Calculated properties

TASK on r²SCAN geometries run on cubic BN (F-43m) with a 1.56% S fraction on the N sublattice (1.3×10²¹ cm⁻³), neutral dopants on a regular lattice, r2SCAN cell of the dopant-free crystal, SOC off (remark: the same calculation in HSE06 missed its lab check) finished: theoretical electron-induced band gap change in the pristine host (jellium model, equal carrier density) = -0.031 eV, electron optical effective mass (undoped host, same electron concentration, jellium background) = 0.396 m_0, bare plasma frequency ωp of the dopant-free host with equally many electrons in jellium = 2.15 eV
DFT-r2SCAN run on Zn2SnO4 (P4122) with 25% Ta substitution for Sn (3.1×10²¹ cm⁻³), neutral dopants on a regular lattice, r2SCAN cell of the dopant-free crystal, SOC off (remark: the same calculation in HSE06 missed its lab check) finished: theoretical electron-induced band gap change in the pristine host (jellium model, equal carrier density) = -0.042 eV, optical band gap widening (undoped host, same electron concentration, jellium background) = 1.892 eV, electron optical effective mass (undoped host, same electron concentration, jellium background) = 0.585 m_0, bare plasma frequency ωp of the dopant-free host with equally many electrons in jellium = 2.70 eV